DFT results

[vdW-DF-cx] LaAl₃Si [I4mm], substitutional germanium on the aluminum site (Ge_Al) (5-fold site), 1 of 15 replaced: density of states within about 0.4 eV of the Fermi level = 0.459 states/eV per atom
[HSE] Y6BiSe5 [C2/m], S substituting for Se (site 2 of 3), 1 in 15: density of states within about 0.4 eV of the Fermi level = 0.387 states/eV per atom
[GGA-PBEsol] Sc₄AsTe₂Se₂ [C2/m]: density of states within about 0.4 eV of the Fermi level = 0.337 states/eV per atom, shear modulus (Hill average) = 40.16 GPa, Young's modulus (Hill average) = 98.29 GPa, highest zone-centre vibration of the computed cell = 248.9 cm⁻¹, energy of mixing from Sc4AsSe4 and Sc4AsTe4 in the I4/m structure = 20.67 meV/atom, Poisson's ratio (Hill average) = 0.224
[HISS] YGa4Al [Pmma]: density of states within about 0.4 eV of the Fermi level = 0.285 states/eV per atom
[HSE] Ca2AgTeO6 [P1]: density of states within about 0.4 eV of the Fermi level = 0.221 states/eV per atom
[r2SCAN+rVV10] MnCu₃Al₄ [P4/mmm]: density of states within about 0.4 eV of the Fermi level = 0.273 states/eV per atom, spin polarisation near the Fermi level = -16.82 %, largest spin moment on one atom = 3.076 μB
[r²SCAN] TiHf₄NbC₆ [P3m1], neutral vacancy on the carbon sublattice (V_C) (site 4 of 6), simulation box of 48 atoms: density of states within about 0.4 eV of the Fermi level = 0.205 states/eV per atom
[r2SCAN+D3(BJ)] ZrAuGa [Pnma]: density of states within about 0.4 eV of the Fermi level = 0.339 states/eV per atom
[HSE] BaSrMg₂Si₂ [P4mm], neutral vacancy on the silicon sublattice (V_Si) (site 1 of 2), simulation box of 24 atoms: density of states within about 0.4 eV of the Fermi level = 0.251 states/eV per atom
[GGA-PBEsol] KPrTe₄ [P4/nbm]: density of states within about 0.4 eV of the Fermi level = 1.095 states/eV per atom, largest spin moment on one atom = 2.050 μB
[GGA-PBEsol] TaNb4Ga3 [C2/c], neutral Nb vacancy, 32-atom cell: density of states within about 0.4 eV of the Fermi level = 0.676 states/eV per atom
[OFR2] L12 TiPt₃, substitutional scandium on the platinum site (Sc_Pt), Sc doping level: 8.33% (remark: doubtful): density of states within about 0.4 eV of the Fermi level = 0.827 states/eV per atom